Calculated properties

PBEsol gives Y3As2Se [Immm] a phonon-limited resistivity at 300 K of 16.4 μΩ cm.

r2SCAN predicts that monoclinic Ba2Al [C2/m] has a field gradient Vzz at Al of -0.41 10²¹ V/m², an asymmetry η of the gradient at Al of 0.84 and a quadrupole coupling of ²⁷Al of 1.44 MHz.

r2SCANh predicts that monoclinic MnPd2F6 [C2/m] has a largest atomic moment of 4.18 μB, a magnetisation of 0.00 T and a lead of parallel spins over the best other order of -52 meV per magnetic atom.

r2SCAN+rVV10 predicts that LiAgGa2S4 [I-4] has a net magnetic moment of 0.00 μB/atom.